1. monoclinic ZrO2 in P2_1/c, (Ti_Zr–V_O) defect complex, charge 0, spin 1, on the O site with 3 Zr at a mean 2.09 Å, about C1 symmetry, nucleus: Zr with 6 O at 2.03 to 2.26 Å, 3.39 Å from the atom with the most spin: r²SCAN on HSE06 geometries (remark: not checked against measurements) ⁹¹Zr quadrupole coupling constant CQ -47.5 MHz